orthorhombic Al₅BiP₄ (Pmm2)
functional: r²SCAN+rVV10
cell volume per atom: 21.4 A^3/atom

Hg4Po3Te (P3121)
functional: r²SCAN+rVV10
cell volume per atom: 32.4 A^3/atom

CoAg6Sn (Pmmn)
functional: r²SCAN
cell volume per atom: 17.7 A^3/atom

tetragonal Al₁₀Co₃Fe₇ (P4/mmm)
functional: r²SCAN
cell volume per atom: 12.2 A^3/atom

orthorhombic GeLuMo (Amm2)
functional: r²SCAN
cell volume per atom: 18.9 A^3/atom

triclinic FS₄Ti₃ (P1)
functional: r²SCAN+rVV10
cell volume per atom: 17.2 A^3/atom

rhombohedral BaCNi (R-3m)
functional: r²SCAN
cell volume per atom: 20.2 A^3/atom

ZnSc2CrO6 (P21/c)
functional: r²SCAN+U
cell volume per atom: 10.4 A^3/atom

orthorhombic Si₃SrW₅ (Pmma), without spin polarization
functional: r²SCAN
cell volume per atom: 17.8 A^3/atom

orthorhombic BGeMnO₅ (Cmme)
functional: r²SCAN+U
cell volume per atom: 9.6 A^3/atom

orthorhombic Hf₂N₄Ti (Pnma)
functional: r²SCAN
cell volume per atom: 11.1 A^3/atom

hexagonal B₂O₆SrZr (P6₃/m)
functional: r²SCAN
cell volume per atom: 12.3 A^3/atom

orthorhombic AlO₅ScZr (Pbam), without spin polarization
functional: r²SCAN+U
cell volume per atom: 11.1 A^3/atom

monoclinic BiGeMo (C2/m)
functional: r²SCAN+rVV10
cell volume per atom: 21.4 A^3/atom

orthorhombic BaMg₂Te₃ (Cmcm)
functional: r²SCAN
cell volume per atom: 32.3 A^3/atom

monoclinic CoO₆Rh₃ (Pc)
functional: r²SCAN+U
cell volume per atom: 10.0 A^3/atom